Simulation summary

solid La(thd)3(bipy), molecular crystal, P-1 symmetry, primitive-cell Z = 2, hypothetical structure with the Dy analogue as template
functional: r2SCAN+rVV10//rev-vdW-DF2
remark: the same calculation in rev-vdW-DF2 missed its lab check on differences between like compounds; melting and decomposition are ignored; a very soft mode may overstate the entropy and pressure
log₁₀[p_vap(25 °C)/Pa]: -14.6
log₁₀[p_vap(175 °C)/Pa]: -1.8
log₁₀[p_vap(225 °C)/Pa]: 0.8
log₁₀[p_vap(275 °C)/Pa]: 2.9
temperature at which the vapour pressure of the solid reaches 1 Torr: 529 K